First-principles data

Formula & Space group & Method & Remark & Computed onset energy in excess of the band gap E$_g$ [eV] & Energy at which direct absorption first reaches 10 per micrometre [eV] & Coefficient of direct absorption for 589 nm light [per μm] & Ideal PCE at 0.5 μm absorber thickness (direct transitions only) [%] \\
\hline
ruarsite (RuAsS) & - & r2SCAN shifted to the HSE06 gap & - & 0.40 & 2.05 & 13 & 18.1 \\
rhombohedral Ba2LaRuO6 & #148 & r2SCAN shifted to the HSE06 gap & - & 0.57 & 3.10 & 0.00 & 4.6 \\
orthorhombic Ag$_2$PbS$_4$Si & I222 & r2SCAN shifted to the HSE06 gap + SOC & - & 0.22 & 2.58 & 3.9 & 13.8 \\
Sm$_3$BeCrS$_7$ & No. 173 & r2SCAN shifted to the HSE06 gap & 4f levels left out & 0.05 & 2.97 & 0.00 & 18.8 \\
C$_{30}$H$_{22}$Cl$_6$N$_6$Pd & No. 2 & r2SCAN+rVV10 shifted to the HSE06 gap & - & 0.04 & 2.53 & 0.00 & 12.3 \\
Cs2PaS3 & Cmcm & r2SCAN+rVV10 shifted to the HSE06 gap & - & 0.01 & 2.19 & 2.6 & 18.6 \\
Bi$_6$SnSe$_{10}$ & No. 166 & r2SCAN+rVV10 shifted to the HSE06 gap & - & 0.42 & 1.61 & 29 & 19.0 \\
HgMnSe$_2$ & No. 156 & r2SCAN+rVV10 shifted to the HSE06 gap & - & 0.45 & 0.74 & 47 & 0.1 \\